## TaCs2Br6 (Fm-3m)
r2SCAN meta-GGA results
electronic density of states near the Fermi level (within about 0.2 eV): 1.163 states/eV per atom

## Nb2Fe (I4/mmm)
HSE06 hybrid DFT results
electronic density of states near the Fermi level (within about 0.2 eV): 0.428 states/eV per atom
degree of spin polarisation around E_F: 5.27 %
maximum site-projected spin moment: 2.651 μB

## Rh2Pd (P-3m1), (0001) surface, 19.8 Å film
WC results
electronic density of states near the Fermi level (within about 0.2 eV): 1.831 states/eV per atom

## InAgAuPd (I-4m2), (100) face, 10.4 Å thick film
DFT (PBEsol) results
remark: doubtful
electronic density of states near the Fermi level (within about 0.2 eV): 0.411 states/eV per atom

## Ga2Pd2ScLa (P-3m1)
DFT (PBEsol) results
electronic density of states near the Fermi level (within about 0.2 eV): 0.675 states/eV per atom

## TaNb2Al (P4/mmm), (110) surface, 11.9 Å film
optPBE-vdW results
electronic density of states near the Fermi level (within about 0.2 eV): 0.971 states/eV per atom

## Ni3C (P6_322)
HISS results
electronic density of states near the Fermi level (within about 0.2 eV): 0.350 states/eV per atom

## Mg2PtAl (P63/mmc), (0001) surface, 12.9 Å film
optPBE-vdW results
electronic density of states near the Fermi level (within about 0.2 eV): 0.307 states/eV per atom

## Al3Ru2 (I4/mmm), (110) face, 6.5 Å thick film
r2SCAN meta-GGA results
electronic density of states near the Fermi level (within about 0.2 eV): 0.488 states/eV per atom

## Ir2TiCaGe (I-4m2), (100) face, 8.1 Å thick film
DFT-LDA results
electronic density of states near the Fermi level (within about 0.2 eV): 0.730 states/eV per atom

## Y2Pt2Bi (P4/mbm), (100) surface, 7.9 Å film
AM05 results
remark: doubtful
electronic density of states near the Fermi level (within about 0.2 eV): 0.390 states/eV per atom

## CuAg4, (001) film, approximately 9 Å thick, {111} in cubic notation, with gold replacing the outermost silver
r2SCAN meta-GGA results
electronic density of states near the Fermi level (within about 0.2 eV): 0.277 states/eV per atom